Computed values

Crystal & System & Functional & Remark & Result \\
\hline
S-substituted AlN (P63mc, N-site dopant fraction 2.78%, dopant concentration 1.3×10²¹ cm⁻³) & periodic charge-neutral dopants, lattice of the undoped crystal from r2SCAN, site point group m, no spin-orbit coupling & r²SCAN & not checked against measurements & ΔE$_{VBM}$ (doped minus undoped, host cores aligned) -0.035 eV; retained spectral weight at the valence band maximum (VBM) 97 %; projection of the VBM state onto S 2.9 %; valence band edge spin splitting (minority minus majority) 0.014 eV \\
Ti-substituted 2H-MoS$_{2}$ (P63/mmc, 2% of Mo replaced, N_Ti = 3.7×10²⁰ cm⁻³) & layered bulk, neutral dopants in a periodic supercell, undoped r2SCAN+rVV10 lattice parameters, without SOC & r2SCAN on r2SCAN+rVV10 geometries & not checked against measurements; its carriers just fill a band of the ordered array, and might be free in a random alloy & ΔE$_{VBM}$ (doped minus undoped, host cores aligned) 0.098 eV; retained spectral weight at the valence band maximum (VBM) 87 %; projection of the VBM state onto Ti 3.9 %; dopant-induced CB edge shift (host-core reference) 0.027 eV; spectral weight retained by the conduction band edge 98 %; Ti contribution to the conduction band minimum 0.2 % \\
SrTiO$_{3}$ in the cubic Pm-3m structure with 3.7% of the Sr atoms replaced by La (6.2×10²⁰ cm⁻³) & periodic charge-neutral doping, pristine r2SCAN lattice constants, SOC not included & TASK on r2SCAN geometries & not checked against measurements; forms that distort the whole host were lower & ΔE$_{VBM}$ (doped minus undoped, host cores aligned) -0.037 eV; retained spectral weight at the valence band maximum (VBM) 100 %; projection of the VBM state onto La 0.1 %; dopant-induced CB edge shift (host-core reference) 0.042 eV; spectral weight retained by the conduction band edge 100 %; La contribution to the conduction band minimum 0.1 % \\
Lu-substituted In$_{2}$O$_{3}$ (Ia-3, 1.56% of In atoms replaced, dopant density 4.8×10²⁰ cm⁻³) & ordered array of neutral impurities, 6 nearest-neighbor O, pure host's r2SCAN lattice, local symmetry 2, spin-orbit coupling neglected & r²SCAN & not checked against measurements; another form is close in energy, and other methods may prefer it & ΔE$_{VBM}$ (doped minus undoped, host cores aligned) -0.005 eV; retained spectral weight at the valence band maximum (VBM) 98 %; projection of the VBM state onto Lu 0.1 %; dopant-induced CB edge shift (host-core reference) 0.042 eV; spectral weight retained by the conduction band edge 99 %; Lu contribution to the conduction band minimum 0.5 % \\
Zn$_{2}$SnO$_{4}$ (P$_{4122}$) with Ta at 1.5×10²¹ cm⁻³ on 6.25% of Zn sites & ordered array of neutral impurities, 6 nearest-neighbor O, pure host's r2SCAN lattice, local symmetry 1, spin-orbit coupling neglected & r²SCAN & not checked against measurements; its carriers are neither clearly free nor bound & ΔE$_{VBM}$ (doped minus undoped, host cores aligned) -0.102 eV; retained spectral weight at the valence band maximum (VBM) 82 %; projection of the VBM state onto Ta 0.2 %; valence band edge spin splitting (minority minus majority) 0.005 eV \\
F-43m AlAs host with tellurium incorporated at 3.12% of the arsenic lattice positions (6.8×10²⁰ cm⁻³) & periodic charge-neutral doping, pristine r2SCAN lattice constants, SOC not included & HSE06 on r2SCAN geometries & not checked against measurements & ΔE$_{VBM}$ (doped minus undoped, host cores aligned) -0.048 eV; retained spectral weight at the valence band maximum (VBM) 100 %; projection of the VBM state onto Te 2.8 %; dopant-induced CB edge shift (host-core reference) -0.071 eV; spectral weight retained by the conduction band edge 100 %; Te contribution to the conduction band minimum 2.7 % \\
GaP (space group F-43m) doped with C to 1.5×10²¹ cm⁻³ (6.25% substitution of P) & periodic charge-neutral doping, pristine r2SCAN lattice constants, SOC not included & r²SCAN & not checked against measurements & ΔE$_{VBM}$ (doped minus undoped, host cores aligned) 0.078 eV; retained spectral weight at the valence band maximum (VBM) 98 %; projection of the VBM state onto C 4.4 %; dopant-induced CB edge shift (host-core reference) 0.086 eV; spectral weight retained by the conduction band edge 96 %; C contribution to the conduction band minimum 0.8 % \\
rutile GeO$_{2}$ (P42/mnm) containing 1.5×10²¹ cm⁻³ substitutional Ce on Ge sites (4.17% site fraction) & neutral dopant superlattice, lattice fixed at the undoped r2SCAN value, D$_{2h}$ site, without SOC & LAK on r2SCAN geometries & not checked against measurements; another form is close in energy, and other methods may prefer it & ΔE$_{VBM}$ (doped minus undoped, host cores aligned) 0.011 eV; retained spectral weight at the valence band maximum (VBM) 95 %; projection of the VBM state onto Ce 0.0 %; dopant-induced CB edge shift (host-core reference) 0.278 eV; spectral weight retained by the conduction band edge 88 %; Ce contribution to the conduction band minimum 0.2 % \\
ZnO (P63mc) with Ce on 2.78% of the Zn sites (1.2×10²¹ cm⁻³) & periodic array of neutral dopants, at the undoped r2SCAN lattice, site symmetry m, no spin-orbit coupling & TASK on r2SCAN geometries & not checked against measurements; another form is close in energy, and other methods may prefer it & ΔE$_{VBM}$ (doped minus undoped, host cores aligned) -0.003 eV; retained spectral weight at the valence band maximum (VBM) 89 %; projection of the VBM state onto Ce 0.1 %; valence band edge spin splitting (minority minus majority) 0.000 eV; dopant-induced CB edge shift (host-core reference) -0.003 eV; spectral weight retained by the conduction band edge 93 % \\
Pmc21 MgZnO$_{2}$ doped with 2.6×10^21 cm^-3 Ge on Zn sites (12.5% substitution) & long-range-ordered alloy, q = 0 dopant with periodic images, r2SCAN lattice of the undoped host, site point group m, no SOC & TASK on r2SCAN geometries & not checked against measurements; the host is distorted throughout the cell; another form is close in energy, and other methods may prefer it & ΔE$_{VBM}$ (doped minus undoped, host cores aligned) -0.038 eV; retained spectral weight at the valence band maximum (VBM) 67 %; projection of the VBM state onto Ge 0.1 % \\
3C-SiC (F-43m) with Se on 3.12% of the Si sites (1.5×10²¹ cm⁻³) & periodic array of neutral dopants, at the undoped r2SCAN lattice, site symmetry -43m, no spin-orbit coupling & r²SCAN & not checked against measurements; another form is close in energy, and other methods may prefer it & ΔE$_{VBM}$ (doped minus undoped, host cores aligned) -0.097 eV; retained spectral weight at the valence band maximum (VBM) 99 %; projection of the VBM state onto Se 0.5 %; dopant-induced CB edge shift (host-core reference) -0.168 eV; spectral weight retained by the conduction band edge 97 %; Se contribution to the conduction band minimum 8.3 % \\
AlAs (F-43m) with Si on 6.25% of the As sites (1.4×10²¹ cm⁻³) & periodic array of neutral dopants, at the undoped r2SCAN lattice, no spin-orbit coupling & TASK on r2SCAN geometries & not checked against measurements & ΔE$_{VBM}$ (doped minus undoped, host cores aligned) 0.282 eV; retained spectral weight at the valence band maximum (VBM) 84 %; projection of the VBM state onto Si 14 %; dopant-induced CB edge shift (host-core reference) 0.061 eV; spectral weight retained by the conduction band edge 99 %; Si contribution to the conduction band minimum 2.4 % \\
Se-doped 4H-SiC (P6₃mc, 1.56% of Si sites substituted, 7.6×10²⁰ cm⁻³) & dopants: neutral and periodic, site: quasi-cubic, neighbors: 4 C, lattice: undoped r2SCAN, site symmetry: 3m, SOC: off & HSE06 on r2SCAN geometries & not checked against measurements; another form is close in energy, and other methods may prefer it & ΔE$_{VBM}$ (doped minus undoped, host cores aligned) -0.027 eV; retained spectral weight at the valence band maximum (VBM) 99 %; projection of the VBM state onto Se 0.3 %; dopant-induced CB edge shift (host-core reference) -0.114 eV; spectral weight retained by the conduction band edge 78 %; Se contribution to the conduction band minimum 9.3 % \\
lead-doped β-Ga$_{2}$O$_{3}$ (C2/m) at a doping level of 6.3×10²⁰ cm⁻³ (1.67% of the gallium sites) & ordered array of neutral impurities, 6 nearest-neighbor O, pure host's r2SCAN lattice, local symmetry C$_{s}$, spin-orbit coupling neglected & r²SCAN & not checked against measurements; another form is close in energy, and other methods may prefer it & ΔE$_{VBM}$ (doped minus undoped, host cores aligned) -0.006 eV; retained spectral weight at the valence band maximum (VBM) 97 %; projection of the VBM state onto Pb 0.1 %; valence band edge spin splitting (minority minus majority) 0.010 eV \\
arsenic-doped β-Ga$_{2}$O$_{3}$ (C2/m) at a doping level of 6.3×10²⁰ cm⁻³ (1.67% of the gallium sites) & ordered array of neutral impurities, 6 nearest-neighbor O, pure host's r2SCAN lattice, local symmetry C$_{s}$, spin-orbit coupling neglected & LAK on r2SCAN geometries & not checked against measurements; another form is close in energy, and other methods may prefer it & ΔE$_{VBM}$ (doped minus undoped, host cores aligned) -0.017 eV; retained spectral weight at the valence band maximum (VBM) 97 %; projection of the VBM state onto As 0.0 %; dopant-induced CB edge shift (host-core reference) 0.165 eV; spectral weight retained by the conduction band edge 87 %; As contribution to the conduction band minimum 2.6 % \\
wurtzite CdS (P63mc) with Cl on 6.25% of the S sites (1.2×10²¹ cm⁻³) & periodic array of neutral dopants, at the undoped r2SCAN+rVV10 lattice, no spin-orbit coupling & TASK on r2SCAN geometries & not checked against measurements & ΔE$_{VBM}$ (doped minus undoped, host cores aligned) -0.040 eV; retained spectral weight at the valence band maximum (VBM) 87 %; projection of the VBM state onto Cl 0.3 %; dopant-induced CB edge shift (host-core reference) -0.197 eV; spectral weight retained by the conduction band edge 98 %; Cl contribution to the conduction band minimum 2.2 % \\
rutile GeO2 (P42/mnm) with Mo on 4.17% of the Ge sites (1.5×10²¹ cm⁻³) & periodic array of neutral dopants, at the undoped r2SCAN lattice, no spin-orbit coupling & LAK on r2SCAN geometries & not checked against measurements & ΔE$_{VBM}$ (doped minus undoped, host cores aligned) -0.020 eV; retained spectral weight at the valence band maximum (VBM) 99 %; projection of the VBM state onto Mo 0.1 %; valence band edge spin splitting (minority minus majority) 0.009 eV; dopant-induced CB edge shift (host-core reference) 0.196 eV; spectral weight retained by the conduction band edge 94 % \\
hydrogen-doped Ga$_{2}$O$_{3}$ in the α (R-3c) phase (H on 2.08% of O sites, 1.3×10²¹ H atoms per cm³) & periodic charge-neutral doping, pristine r2SCAN lattice constants, SOC not included & HSE06 on r2SCAN geometries & not checked against measurements & ΔE$_{VBM}$ (doped minus undoped, host cores aligned) -0.039 eV; retained spectral weight at the valence band maximum (VBM) 93 %; projection of the VBM state onto H 1.0 %; dopant-induced CB edge shift (host-core reference) 0.046 eV; spectral weight retained by the conduction band edge 94 %; H contribution to the conduction band minimum 1.3 % \\
SrTiO$_{3}$ in the cubic Pm-3m structure with 6.25% of the Ti atoms replaced by Sn (1.0×10²¹ cm⁻³) & periodic charge-neutral doping, pristine r2SCAN lattice constants, SOC not included & LAK on r2SCAN geometries & not checked against measurements; forms that distort the whole host were lower & ΔE$_{VBM}$ (doped minus undoped, host cores aligned) -0.023 eV; retained spectral weight at the valence band maximum (VBM) 100 %; projection of the VBM state onto Sn 0.0 %; dopant-induced CB edge shift (host-core reference) 0.056 eV; spectral weight retained by the conduction band edge 75 %; Sn contribution to the conduction band minimum 0.0 % \\
N-substituted Si$_{3}$Ge (P-4m2, 0.521% of Si atoms replaced, dopant density 1.9×10²⁰ cm⁻³) & ordered alloy, neutral-dopant supercell, site adjacent to 4 Si atoms, cell held at the pristine r2SCAN lattice, mirror-only site symmetry, spin-orbit coupling omitted & TASK on r2SCAN geometries & not checked against measurements & ΔE$_{VBM}$ (doped minus undoped, host cores aligned) -0.004 eV; retained spectral weight at the valence band maximum (VBM) 92 %; projection of the VBM state onto N 0.5 %; valence band edge spin splitting (minority minus majority) -0.015 eV; dopant-induced CB edge shift (host-core reference) 0.006 eV; spectral weight retained by the conduction band edge 99 % \\
Be-substituted Si$_{3}$Ge (P-4m2, 6.25% of Ge atoms replaced, dopant density 7.5×10²⁰ cm⁻³) & ordered alloy, periodically repeated neutral dopants, lattice constants fixed at the undoped r2SCAN values, no SOC & TASK on r2SCAN geometries & not checked against measurements & ΔE$_{VBM}$ (doped minus undoped, host cores aligned) 0.207 eV; retained spectral weight at the valence band maximum (VBM) 95 %; projection of the VBM state onto Be 3.5 %; dopant-induced CB edge shift (host-core reference) 0.127 eV; spectral weight retained by the conduction band edge 94 %; Be contribution to the conduction band minimum 0.7 % \\
Bi-substituted AlN (P63mc, N-site dopant fraction 2.78%, dopant concentration 1.3×10²¹ cm⁻³) & periodic charge-neutral doping, pristine r2SCAN lattice constants, SOC not included & TASK on r2SCAN geometries & not checked against measurements & ΔE$_{VBM}$ (doped minus undoped, host cores aligned) -0.168 eV; retained spectral weight at the valence band maximum (VBM) 85 %; projection of the VBM state onto Bi 1.2 %; dopant-induced CB edge shift (host-core reference) -0.150 eV; spectral weight retained by the conduction band edge 82 %; Bi contribution to the conduction band minimum 0.8 % \\
Sb-substituted 2H-WSe$_{2}$ (P63/mmc, 1% of Se replaced, N_Sb = 3.2×10²⁰ cm⁻³) & layered bulk, neutral dopants in a periodic supercell, undoped r2SCAN+rVV10 lattice parameters, without SOC & LAK on r2SCAN+rVV10 geometries & not checked against measurements & ΔE$_{VBM}$ (doped minus undoped, host cores aligned) 0.041 eV; retained spectral weight at the valence band maximum (VBM) 97 %; projection of the VBM state onto Sb 2.0 %; dopant-induced CB edge shift (host-core reference) 0.011 eV; spectral weight retained by the conduction band edge 99 %; Sb contribution to the conduction band minimum 0.3 % \\
3C-SiC:Tl (F-43m, [Tl] = 1.5×10²¹ cm⁻³, 3.12% of C sites) & periodic charge-neutral doping, pristine r2SCAN lattice constants, SOC not included & LAK on r2SCAN geometries & not checked against measurements & ΔE$_{VBM}$ (doped minus undoped, host cores aligned) -0.274 eV; retained spectral weight at the valence band maximum (VBM) 80 %; projection of the VBM state onto Tl 1.6 %; valence band edge spin splitting (minority minus majority) 0.029 eV \\